crystal; space group; functional; cell volume per atom [Å³ per atom]
AlAs₄In₃; R3m, #160; r2SCAN+D4; 26.7
Y2B3C; Imm2; r2SCAN+SOC; 11.3